Ba1 Mg1 N1 Sr1 Zn1 in Pmmm, 3/3 superlattice by PBEsol -> electronic density of states near the Fermi level (within about 0.4 eV) 0.649 states/eV per atom
As1 Co2 P1 Ti1 in P3m1, 1/1 superlattice by PBEsol (remark: doubtful: the average over energy may be far from the value at the Fermi level itself, and can even change the other way) -> electronic density of states near the Fermi level (within about 0.4 eV) 0.795 states/eV per atom
ordered PdPtSi0.5Ge0.5 in P3m1, 1/1 superlattice by LDA -> electronic density of states near the Fermi level (within about 0.4 eV) 0.311 states/eV per atom
ordered InAs0.5P0.5 in P4/mmm, 3/3 superlattice by HSE12 -> electronic density of states near the Fermi level (within about 0.4 eV) 0.349 states/eV per atom
Ag1 Ga1 Pd2 in P4/mmm by HSE06 -> electronic density of states near the Fermi level (within about 0.4 eV) 0.243 states/eV per atom
η-diiron carbide by PBEsol -> electronic density of states near the Fermi level (within about 0.4 eV) 0.842 states/eV per atom, electron spin polarization in an energy window around E_F -50.43 %, max. atomic spin moment m_s 1.496 μ_B
CoPd3 in I4/mmm by PBEsol -> electronic density of states near the Fermi level (within about 0.4 eV) 1.290 states/eV per atom, electron spin polarization in an energy window around E_F -51.49 %, max. atomic spin moment m_s 2.094 μ_B; vs observed: CoPd3 (phase not stated): ordered moment 1.92 μB (for Co, neutron diffraction)
Al1 Sn1 Ti6 in P-6m2, 1/1 superlattice by LDA -> electronic density of states near the Fermi level (within about 0.4 eV) 1.171 states/eV per atom
Ru1 Ta4 W1 in P4/mmm by AM05 -> electronic density of states near the Fermi level (within about 0.4 eV) 0.562 states/eV per atom
Ge4 Lu1 Mn2 Ru2 Sc1 in C222 by PBEsol -> electronic density of states near the Fermi level (within about 0.4 eV) 0.476 states/eV per atom, electron spin polarization in an energy window around E_F -2.86 %, max. atomic spin moment m_s 2.673 μ_B
ordered ScTa0.5Nb0.5N2 in R3m, 1/1 superlattice by TPSS -> electronic density of states near the Fermi level (within about 0.4 eV) 0.087 states/eV per atom
Hf2Zr2CuZnGa2 in R-3m, 2 + 2 superlattice by SCAN -> electronic density of states near the Fermi level (within about 0.4 eV) 0.603 states/eV per atom
VMoGe4 in Cmme, 2 + 2 superlattice by optPBE-vdW -> electronic density of states near the Fermi level (within about 0.4 eV) 0.407 states/eV per atom
C1 Ca3 Mg1 in Pm-3m by LAK -> electronic density of states near the Fermi level (within about 0.4 eV) 0.934 states/eV per atom
Ag2 Rh1 Ru1 W4 in P4/mmm, 1/1 superlattice by PBEsol -> electronic density of states near the Fermi level (within about 0.4 eV) 0.773 states/eV per atom
Au1 Pd1 in P-3m1, 3/3 superlattice by LDA -> electronic density of states near the Fermi level (within about 0.4 eV) 0.827 states/eV per atom